First-principles data

Formula & Case & Method & Remark & Binding energy (positive if bound) relative to 2 separate atoms of interstitial H 5.5 Å into the ZnO (Fermi level at the VBM of ZnO) [eV] \\
\hline
Zn vacancy with added 2 H near the interface of amorphous Al2O3 on ZnO(11-20) & distance from interface 1 into the ZnO: 2.3 Å & HSE06 hybrid DFT & one site in one model; the defect moves or rebonds away from this site; not checked against measurements & 2.09 \\